Computed values

At the harmonic transition-state theory on RPBE//rev-vdW-DF2 level, the reaction CNH2* → CNH* + H* on Al/Ni-terminated NiAl(110) shows a log₁₀ of the forward rate constant kf (s⁻¹) at 200 °C of -3.0, a log₁₀ of the forward rate constant kf (s⁻¹) at 300 °C of -0.3, a log₁₀ of the forward rate constant kf (s⁻¹) at 400 °C of 1.6 and a common logarithm of the rate constant of the back reaction in s⁻¹ per site, at 300 °C and unit coverages of 0.9.